[MACE-MPA-0 (machine-learned potential)] Cs2AgFeCl6 (Fm-3m) (remark: not the ground state): minimum optical phonon frequency ω_min at the Γ point (imaginary modes negative) = 51.88 cm⁻¹
[HSE06 hybrid DFT] titanium tungsten aluminum carbide (Ti2W2AlC3) (No. 187), N incorporated on the C sublattice (NC) (next to 6 Ti), 16.7% N substitution: density of states within about 0.4 eV of the Fermi energy = 0.378 states/eV per atom
[GGA-PBEsol] (110)-oriented intermetallic Hf2MoPd surface (No. 123), 9.3 Å thick layer: density of states within about 0.2 eV of the Fermi energy = 1.070 states/eV per atom
[r2SCAN-L] lead zinc selenide (PbZnSe2) (No. 186), nanosheet, 1L (remark: doubtful: it includes the strain energy of another functional's geometry): E_f = -0.49 eV atom⁻¹
[optB88-vdW] Ba8Sb5Te (No. 82), neutral antisite Te on the Sb sublattice (TeSb) (site 1 of 2), 28-atom supercell, referenced to the pure elements (remark: doubtful: it includes the strain energy of another functional's geometry): formation enthalpy = -1.76 eV
[GGA-PBEsol] AcCsSSe (No. 160): m_e* = 0.55 m₀
[GGA-PBEsol] LiTbCu2P2 (C2/m): density of states within about 0.4 eV of the Fermi energy = 1.061 states/eV per atom, DOS spin polarization near E_F = -90.02 %, maximum site-projected spin moment = 5.843 Bohr magnetons
[HSE06 hybrid DFT] (010)-oriented intermetallic Zr2TiIr2In3 surface (No. 38), 19.3 Å thick layer: WF = 3.86 eV
[HSE06 hybrid DFT] Zr4SnC2Sb (P-6m2): density of states within about 0.4 eV of the Fermi energy = 0.351 states/eV per atom
[r2SCAN meta-GGA] Y5ScP2As3Sb (Cm): density of states within about 0.4 eV of the Fermi energy = 0.100 states/eV per atom, shear modulus (VRH average) = 54.29 GPa, Young's modulus E in the Hill approximation = 132.9 GPa, alloy formation enthalpy from the C2/m parent compounds Sc6P2As3Sb and Y6P2As3Sb = 24.66 meV/atom, Poisson's ratio (Voigt–Reuss–Hill average) = 0.224, longitudinal sound speed in the polycrystalline material = 5.465 km/s
[vdW-DF2] platinum cobalt nickel silicide (PtCoNi2Si2) (No. 99): density of states within about 0.4 eV of the Fermi energy = 0.811 states/eV per atom
[GGA-PBEsol] Ga4BAs4Sb (R3m), neutral As vacancy (site 1 of 4), 40-atom cell (remark: doubtful: the moment doesn't fit the electron count, so bands are partly filled on this k-mesh): total magnetization of the cell = 0.555 Bohr magnetons, maximum site-projected spin moment = 0.053 Bohr magnetons
[r2SCAN meta-GGA] barium copper oxide (Ba2Cu2O3) (No. 12), (100) surface plane, 6.5 Å thick layer: surface energy σ = 0.55 J m⁻²
[GGA-PBEsol] (11-20)-oriented CdIn4P4Se surface (No. 160), 8.4 Å thick layer: E_vac − E_VBM = 5.30 eV
[HISS] BBe2FO3 (No. 167), Si incorporated on the B sublattice (SiB), sublattice concentration 1/6: calculated largest spacing between adjacent energy levels near the Fermi level = 3.986 eV, calculated energy gap between occupied and unoccupied states = 3.986 eV, total magnetization of the cell = 1 Bohr magnetons, maximum site-projected spin moment = 0.135 Bohr magnetons
[HISS] Au8Ag3 (C2/m), (100) surface, 8.8 Å film: density of states within about 0.2 eV of the Fermi energy = 0.248 states/eV per atom
[r2SCAN meta-GGA] Cs2KMg2Te4Tl (No. 8) (remark: doubtful: the cell and its end members may not have kept one structure): alloy formation enthalpy from the C2/m parent compounds CsMgTlTe2 and CsMgKTe2 = 4.863 meV/atom
[HSE06 hybrid DFT] Ba3SrNb2O9 (P-3m1), Se substituting for Nb, 1 in 4: calculated largest spacing between adjacent energy levels near the Fermi level = 2.055 eV, calculated energy gap between occupied and unoccupied states = 1.198 eV, total magnetization of the cell = 1 Bohr magnetons, maximum site-projected spin moment = 0.175 Bohr magnetons
[r2SCAN meta-GGA] intermetallic SrNiIn (No. 62): calculated E_g = 0.00 eV
[r2SCAN meta-GGA] (11-20)-oriented intermetallic Co2NiCu surface (No. 160), 6.2 Å thick layer: net magnetization = 1.11 μ_B/atom
[DFT-LDA] (100)-oriented AlAs2In4Sb3 surface (No. 44), 8.9 Å thick layer: E_vac − E_VBM = 4.72 eV
[DFT-LDA] strontium platinum hydride (SrPtH4) (No. 71), Ag incorporated on the Pt sublattice (AgPt), sublattice concentration 1/6 (remark: doubtful: it includes the strain energy of another functional's geometry): substitutional energy = 2.81 eV
[WC] gold indium antimonide (Au3In4Sb2) (No. 156): density of states within about 0.4 eV of the Fermi energy = 0.354 states/eV per atom
[r2SCAN meta-GGA] zirconium gallium nitride (Zr3GaN2) (No. 194), Al incorporated on the Ga sublattice (AlGa), sublattice concentration 1/6: lattice constant a = 3.236 Å, cell parameter along the c axis = 19.50 Å, average distance from the dopant site to its 12 nearest neighbors = 3.084 Å, ΔV_atom/V_atom = 0.199 %